Crystal, Space group, System, Theory, Remark, E_vac − E_VBM [eV]
MgMnBi2S4Br2, C2/m, "(110) surface, 11.1 Å film", r²SCAN+rVV10, not the ground state, 5.58
RbSrCl2Br, P4/mbm, "(100) surface, 3.8 Å film", r2SCAN, -, 6.44
Cd4HgS4Te, Imm2, "(100) surface, 8.5 Å film", PBEsol, -, 5.32
ZnGaNO (010), Pmc2_1, film 11.2 angstroms in thickness, HSE06, -, 6.41
Cd2HgTe3 (010), Imm2, film 20.7 angstroms in thickness, r²SCAN+D3(BJ)-ATM, -, 5.24
YTaN2O (010), Pmc2_1, film 12.2 angstroms in thickness, r2SCAN, -, 5.24
silver zinc phosphate (AgZnPO4), I-4, "(100) surface, film 7.7 angstroms in thickness", SCAN+rVV10, -, 7.12
YBiO2I2, P4mm, "sheet, 1 layer", HSEsol, doubtful, 6.81
CdGaSbSe, R3m, "(11-20) surface, 15.1 Å film", HSE06, -, 5.34
ordered W0.5Mo0.5S1.5Se0.5, Pm, "two-dimensional (2D) nanosheet, 2 layers thick", PBE0@PBE, doubtful, 6.21
ordered AlP0.4As0.4Sb0.2 (010), Cm, film 8.0 angstroms in thickness, PBEsol, -, 5.38
NiV2F12, P-1, "sheet, 2 layers", HSE06, -, 9.97
KAg3Te2 (110), C2/m, film 8.6 angstroms in thickness, PBEsol, -, 3.97
AgGaSTe (010), Cc, film 12.7 angstroms in thickness, r2SCAN, -, 5.65
cadmium bromide (CdBr2), -, two-dimensional (2D) nanosheet, PBEsol+D3(BJ), -, 6.97
Cs3Rb2AuBi2 (10-10), R-3m, film 5.5 angstroms in thickness, PBEsol, -, 1.82
MgCdZn2Se4, Cm, "(010) surface, 4.1 Å film", PBEsol, -, 5.91
TaMoReSe6, -, two-dimensional (2D) nanosheet, PBEsol, -, 5.11
LiAuC2 (11-20), P-6m2, film 9.4 angstroms in thickness, r2SCAN, -, 6.00
CdZn2Se3 (11-20), P3m1, film 6.1 angstroms in thickness, r2SCAN, -, 5.94
Fr2NaInF6 (110), Fm-3m, film 12.7 angstroms in thickness, PBEsol, -, 7.58
YHSe2, -, "neutral Y-site vacancy (VY) in a sheet, supercell size: 32 atoms", LDA, doubtful, 5.27
KGdPdO3 (100), C2/m, film 12.5 angstroms in thickness, PBEsol, -, 3.20
AuAsO3 (100), C2/m, film 7.3 angstroms in thickness, HLE17, -, 7.67